GGA-PBEsol gives Mg2CdZnO4 (Pm) (+0.8% uniaxial strain along [100]) a volume per atom of 12.9 Å3/atom. r²SCAN predicts that Zr5Ru4In (P4/mmm, tetragonal) (-1.2% [100] uniaxial strain) has a volume per atom of 18.2 Å3/atom.